Simulation summary

ZnCu<sub>2</sub>GeTe<sub>4</sub> in No. 121, Pt substitutional on Zn (Pt<sub>Zn</sub>), 1 in 4
functional: HSE
remark: doubtful: it includes the strain energy of another functional's geometry
substitution energy: 1.30 eV

chalcopyrite zinc germanium arsenide, Pb substitutional on Ge (Pb<sub>Ge</sub>), 1 in 10
functional: HSE
substitution energy: 0.70 eV

A15 niobium-germanium in No. 223, vanadium substitutional on Ge, 1 in 8
functional: r²SCAN
substitution energy: 0.74 eV

TiNi in No. 62, Mo substitutional on Ti (Mo<sub>Ti</sub>), 1 in 16
functional: BEEF-vdW
remark: doubtful: it includes the strain energy of another functional's geometry
substitution energy: 1.03 eV

L12 Fe3Pt in Pm-3m, Ga substituting for Fe, 1 in 24
functional: GGA-PBEsol
substitution energy: -1.01 eV

GaTa<sub>2</sub>C MAX phase in No. 194, Re substitutional on Ta (Re<sub>Ta</sub>), 1 in 16
functional: PET-OMat-S (machine-learned potential)
substitution energy: 1.51 eV

CuPt<sub>7</sub> in No. 225, Pb substitutional on Cu (Pb<sub>Cu</sub>), 1 in 4
functional: r²SCAN
remark: doubtful
substitution energy: 0.36 eV

ordered Zr<sub>0.25</sub>Ti<sub>0.75</sub>Ge<sub>0.75</sub>Si<sub>1.25</sub> in No. 3, As substitutional on Ge (As<sub>Ge</sub>) (next to 2 Ge, 3 Si, 3 Ti and 2 Zr), 1 in 9
functional: r²SCAN
substitution energy: -0.52 eV

rock-salt thorium monocarbide in No. 225, O substitutional on C (O<sub>C</sub>), 1 in 16
functional: r²SCAN
remark: doubtful
substitution energy: -5.95 eV

zirconium monosulfide in No. 129, Cl substitutional on S (Cl<sub>S</sub>), 1 in 16
functional: GGA-PBEsol
substitution energy: 1.48 eV

TiSi2C3 in Imm2, Ga substituting for Si, 1 in 10
functional: optB88-vdW
remark: doubtful: it includes the strain energy of another functional's geometry
substitution energy: 2.42 eV

stannite-type copper zinc germanium sulfide, Mo substitutional on Cu (Mo<sub>Cu</sub>), 1 in 10
functional: r2SCAN+rVV10
substitution energy: 2.79 eV

ZB gallium arsenide, Sb substitutional on Ga (Sb<sub>Ga</sub>), 1 in 16
functional: r2SCAN+D3(BJ)-ATM
substitution energy: 2.84 eV

Pd3TlH in Pm-3m, Hg substituting for Tl, 1 in 7
functional: GGA-PBEsol
substitution energy: 0.31 eV

Mg2TiO4 in P4122, Sb substituting for Mg (4-fold site), 1 in 8
functional: vdW-DF-cx
remark: doubtful: it includes the strain energy of another functional's geometry
substitution energy: 6.01 eV

MoNb<sub>2</sub>Hf in No. 216, Zr substitutional on Hf (Zr<sub>Hf</sub>), 1 in 8
functional: r²SCAN
substitution energy: 0.02 eV

MoTa<sub>2</sub>Zr<sub>2</sub>C<sub>5</sub> in No. 12, P substitutional on C (P<sub>C</sub>) (next to 6 Ta), 1 in 15
functional: BEEF-vdW
remark: doubtful: it includes the strain energy of another functional's geometry
substitution energy: 1.39 eV

BaY2O4 in Fd-3m, Ca substituting for Ba, 1 in 8
functional: r²SCAN
substitution energy: -0.45 eV

Zn<sub>3</sub>Pt in No. 59, Co substitutional on Pt (Co<sub>Pt</sub>), 1 in 8
functional: N12
remark: doubtful: it includes the strain energy of another functional's geometry
substitution energy: 1.29 eV

silver dicyanamide in No. 62, As substitutional on C (As<sub>C</sub>) (site 2 of 2), 1 in 16
functional: GGA-PBEsol
substitution energy: 2.17 eV

ditantalum silicide in No. 140, Pt substitutional on Ta (Pt<sub>Ta</sub>), 1 in 16
functional: r2SCAN+D3(BJ)+SOC
substitution energy: 0.71 eV

WTi<sub>3</sub>Si<sub>8</sub> in No. 21, In substitutional on Si (In<sub>Si</sub>) (next to 9 Si, 4 Ti and 1 W), 1 in 16
functional: GGA-PBEsol
substitution energy: 1.81 eV

Ti<sub>2</sub>ZrN<sub>3</sub> in No. 164, O substitutional on N (O<sub>N</sub>) (site 4 of 4), 1 in 24
functional: HSE
substitution energy: -1.46 eV

TlLiCs<sub>2</sub>Cl<sub>6</sub> in No. 225, Na substitutional on Li (Na<sub>Li</sub>), 1 in 4
functional: SG4
substitution energy: 0.03 eV